When InMg₄Sn (space group P4/mmm) is calculated with r2SCAN+SOC, the density of states within about 0.2 eV of the Fermi level is 0.296 states/eV per atom.
When TaVWSi6 (space group Fmm2) is calculated with HSE06 hybrid DFT, the density of states within about 0.2 eV of the Fermi level is 0.242 states/eV per atom.
When AlB₃P₂Sb₂ (space group Cmm2) is calculated with r2SCAN-L, the density of states within about 0.2 eV of the Fermi level is 0.017 states/eV per atom.
When Ca₃Sn (space group Pm-3m) is calculated with WC, the density of states within about 0.2 eV of the Fermi level is 0.702 states/eV per atom.
We ran r2SCAN+D3(BJ) on In₃S₂Se₂ (space group C2/m) (ε_biax = -4.5% in the (001) plane) and found that its density of states within about 0.2 eV of the Fermi level is 0.180 states/eV per atom, its energy relative to the unstrained cell is 35.82 meV/atom and its mean in-plane stress, positive in tension is -5.701 GPa.
We ran HSE06 hybrid DFT on AlC₂RuZr₄ (space group P-6m2) and found that its density of states within about 0.2 eV of the Fermi level is 0.492 states/eV per atom.
We ran DFT (PBEsol) on LaInO (space group P4/nmm) (remark: doubtful) and found that its density of states within about 0.2 eV of the Fermi level is 0.482 states/eV per atom.
We ran DFT (PBEsol) on MgAg2SnSe4 (space group P-42m) and found that its density of states within about 0.2 eV of the Fermi level is 0.095 states/eV per atom.
When MoTa₃W₂ (space group P4/mmm) is calculated with MS-B86bl, the density of states within about 0.2 eV of the Fermi level is 0.725 states/eV per atom.
We ran BEEF-vdW on Ti3WAl4 (space group C2/m) and found that its density of states within about 0.2 eV of the Fermi level is 0.737 states/eV per atom.
We ran DFT (PBEsol) on MoNb₂Ta (space group C2/m) (keeping the Nb₂WMo lattice) and found that its density of states within about 0.2 eV of the Fermi level is 1.098 states/eV per atom, its mean Fermi velocity is 5.494 10⁵ m/s, its Drude plasma energy (mean over directions) is 8.543 eV and its resistivity times mean free path, ρλ (mean over directions) is 4.817 10⁻¹⁶ Ω m².
When Ge₂SiTa₃Ti₃ (space group P-62m) (keeping the Zr₃Ti₃Ge₂Si lattice) is calculated with DFT-LDA, the density of states within about 0.2 eV of the Fermi level is 0.901 states/eV per atom.
We ran HSE06 hybrid DFT on CaLaPdZn2 (space group Imm2) and found that its density of states within about 0.2 eV of the Fermi level is 0.613 states/eV per atom, its shear modulus (Hill average) is 19.31 GPa, its Young's modulus (Hill average) is 51.69 GPa, its Poisson's ratio (Hill average) is 0.339, its longitudinal speed of sound in a polycrystal is 3.637 km/s and its transverse speed of sound in a polycrystal is 1.797 km/s.
When AuFeI₄ (space group I-4) is calculated with AM05 (remark: not the ground state), the density of states within about 0.2 eV of the Fermi level is 0.338 states/eV per atom, the spin polarisation near the Fermi level is -16.30 %, the shear modulus (Hill average) is 4.46 GPa, the Young's modulus (Hill average) is 11.64 GPa, the elastic constant C11 is 14.29 GPa and the elastic constant C12 is 5.47 GPa.
We ran DFT (PBEsol) on CoGeTi (space group P6₃/mmc) (keeping the MnCoGe lattice) and found that its density of states within about 0.2 eV of the Fermi level is 0.653 states/eV per atom and its largest spin moment on one atom is 0.000 μB.
We ran r2SCAN meta-GGA on AuPt₂Zn₃ (space group P4/mmm) (at 1.5 GPa) and found that its density of states within about 0.2 eV of the Fermi level is 0.247 states/eV per atom.
When BaBr₆Ir (space group R-3m) is calculated with v2-sregTM, the density of states within about 0.2 eV of the Fermi level is 0.840 states/eV per atom.
We ran DFT (PBEsol) on V2MoSi (space group P42/mmc) and found that its density of states within about 0.2 eV of the Fermi level is 0.689 states/eV per atom, its shear modulus (Hill average) is 126.9 GPa, its Young's modulus (Hill average) is 321.6 GPa, its elastic constant C11 is 418.0 GPa, its elastic constant C12 is 138.3 GPa and its elastic constant C13 is 132.0 GPa.
When NbMoS3Se (space group P3m1) (-0.75% uniaxial strain along [11-20]) is calculated with GFN1-xTB (tight binding) (remark: doubtful: it relaxed to a cell whose proportions differ from the given one's by over 8%), the density of states within about 0.2 eV of the Fermi level is 0.782 states/eV per atom, the energy relative to the unstrained cell is 0.307 meV/atom and the uniaxial stress, positive in tension is -0.909 GPa.
When BiS₂Sc (space group C2/c) is calculated with r2SCAN meta-GGA, the density of states within about 0.2 eV of the Fermi level is 0.120 states/eV per atom.
When Al₃W (space group Pmm2) is calculated with WC+SOC, the density of states within about 0.2 eV of the Fermi level is 0.352 states/eV per atom and the mean Fermi velocity is 5.053 10⁵ m/s.
We ran HSE06 hybrid DFT on Mo₃N₂ (space group R-3c) and found that its density of states within about 0.2 eV of the Fermi level is 0.436 states/eV per atom.
We ran LDA (VWN) on PtSi₂V₂ (space group P4/mbm) (keeping the PtNi₂Si₂ lattice) and found that its density of states within about 0.2 eV of the Fermi level is 0.800 states/eV per atom.
When Zr5Zn (space group P4/mmm) is calculated with r2SCAN meta-GGA, the density of states within about 0.2 eV of the Fermi level is 1.231 states/eV per atom, the Drude plasma energy (mean over directions) is 4.267 eV, the Drude plasma energy (in the basal plane) is 4.750 eV, the resistivity times mean free path, ρλ (mean over directions) is 10.09 10⁻¹⁶ Ω m², the resistivity times mean free path, ρλ (in the basal plane) is 8.166 10⁻¹⁶ Ω m² and the resistivity times mean free path, ρλ (along c) is 19.09 10⁻¹⁶ Ω m².